Computed values

[PBEsol] Cd2HgZnSe3S in No. 25, -1.2% (001) biaxial strain: energy relative to the unstrained cell = 1.199 meV/atom, mean in-plane stress, positive in tension = -0.627 GPa
[r2SCAN] K3Na6As2P in No. 71, -1.5% (010) biaxial strain: energy relative to the unstrained cell = 1.661 meV/atom, mean in-plane stress, positive in tension = -0.752 GPa